Computed values

HSE predicts that KSnH (P21/m) has a theoretical minimum direct energy gap of 0.886 eV.
TASK predicts that C10H10Fe (P21/c) (under 1 GPa pressure) has a theoretical minimum direct energy gap of 3.285 eV.